DFT results

GAM gives PtPd6Ag in Fm-3m (on the lattice of PtPd6Cu) an electronic DOS in a window of about ±0.2 eV centered on the Fermi energy of 1.637 states/eV per atom.
LDA gives RePd2 in Cmcm an electronic DOS in a window of about ±0.2 eV centered on the Fermi energy of 0.743 states/eV per atom.
PBEsol predicts that cubic TiHf2V in F-43m has an electronic DOS in a window of about ±0.2 eV centered on the Fermi energy of 1.720 states/eV per atom, an avg. Fermi velocity vF of 2.982 10⁵ m/s, a near-EF spin polarization of -12.18 % and a maximum spin magnetic moment on a single atom of 1.376 Bohr magnetons.
HISS gives cubic MgLa2Zn in Fm-3m an electronic DOS in a window of about ±0.2 eV centered on the Fermi energy of 0.833 states/eV per atom, an avg. Fermi velocity vF of 3.728 10⁵ m/s, a Voigt–Reuss–Hill shear modulus of 23.44 GPa, an aggregate Young's modulus Y (VRH) of 58.92 GPa, an elastic stiffness constant C11 of 56.26 GPa and an elastic stiffness constant C12 of 32.47 GPa.
r²SCAN+SOC gives tetragonal HfAu5Al4 in P4/mmm (on the lattice of HfIr5Al4) an electronic DOS in a window of about ±0.2 eV centered on the Fermi energy of 0.337 states/eV per atom.
HSE06+D3(BJ) gives trigonal Pt3SSe2Te3 in P3m1 (+1% uniaxial strain along [1-100]) an electronic DOS in a window of about ±0.2 eV centered on the Fermi energy of 0.241 states/eV per atom, an E_strain of 0.986 meV atom⁻¹ and a uniaxial tensile stress (negative in compression) of 1.511 GPa.
r²SCAN gives tetragonal Co2HfSi2 in I4/mmm (-3% biaxial strain in the (100) plane) an electronic DOS in a window of about ±0.2 eV centered on the Fermi energy of 0.466 states/eV per atom, an orientationally averaged unscreened plasma frequency of 4.536 eV, a ρ0λ averaged over transport directions of 12.75 10⁻¹⁶ Ω m², an E_strain of 30.24 meV atom⁻¹ and a ⟨σ∥⟩ (tension positive) of -12.92 GPa.
LDA gives hexagonal Sc2NbB6 in P6/mmm an electronic DOS in a window of about ±0.2 eV centered on the Fermi energy of 0.173 states/eV per atom.
HSE06 predicts that orthorhombic Zr2TiPd2In3 in Amm2 (remark: doubtful: the cell isn't fully relaxed) has an electronic DOS in a window of about ±0.2 eV centered on the Fermi energy of 0.409 states/eV per atom, a near-EF spin polarization of 1.73 % and a maximum spin magnetic moment on a single atom of 0.851 Bohr magnetons.
PBEsol predicts that Mg3Ti3In2 in Amm2 has an electronic DOS in a window of about ±0.2 eV centered on the Fermi energy of 0.762 states/eV per atom.
r²SCAN gives orthorhombic LaCd in Cmcm an electronic DOS in a window of about ±0.2 eV centered on the Fermi energy of 1.041 states/eV per atom, an avg. Fermi velocity vF of 3.337 10⁵ m/s, an orientationally averaged unscreened plasma frequency of 3.708 eV and a ρ0λ averaged over transport directions of 14.92 10⁻¹⁶ Ω m².
LDA gives tetragonal PbTe3 in P4/mmm (on the lattice of SnTe3) (remark: doubtful: the k-mesh, or the interpolation on it, may be too coarse) an electronic DOS in a window of about ±0.2 eV centered on the Fermi energy of 0.428 states/eV per atom and an avg. Fermi velocity vF of 10.79 10⁵ m/s.
PBEsol predicts that tetragonal MoAgNi2 in I4/mmm has an electronic DOS in a window of about ±0.2 eV centered on the Fermi energy of 1.077 states/eV per atom, an avg. Fermi velocity vF of 1.994 10⁵ m/s, a Voigt–Reuss–Hill shear modulus of 51.67 GPa, an aggregate Young's modulus Y (VRH) of 143.8 GPa, an orientationally averaged unscreened plasma frequency of 3.222 eV and a ρ0λ averaged over transport directions of 11.79 10⁻¹⁶ Ω m².
HSE06 predicts that TaNbGe in Fmmm (+2% uniaxial strain along [001], other dimensions held) has an electronic DOS in a window of about ±0.2 eV centered on the Fermi energy of 0.490 states/eV per atom, an E_strain of 7.172 meV atom⁻¹ and a uniaxial tensile stress (negative in compression) of 6.808 GPa.
PBEsol gives Cu3AsTe4 in I-42m (+2% uniaxial strain along [100], other dimensions held) an electronic DOS in a window of about ±0.2 eV centered on the Fermi energy of 0.402 states/eV per atom, an E_strain of 2.595 meV atom⁻¹ and a uniaxial tensile stress (negative in compression) of 1.552 GPa.
r²SCAN predicts that tetragonal Sc3Ni2Zn in P4/mmm has an electronic DOS in a window of about ±0.2 eV centered on the Fermi energy of 0.621 states/eV per atom.